At the AM05 level, a (001) slab of monoclinic MgAl4 (C2/m) (6.2 Å film) (remark: doubtful: it includes the strain energy of another functional's geometry) shows a surface energy per unit area of 1.3 J/m2.